First-principles data

| Compound | Symmetry | Method | Remark | E_f [eV atom⁻¹] |
|---|---|---|---|---|
| rhombohedral NiCrF6 | No. 148 | DFT-HSE06 | - | -2.56 |
| cubic Mn2PtSn | No. 216 | DFT-HSE06 | not the ground state | -0.32 |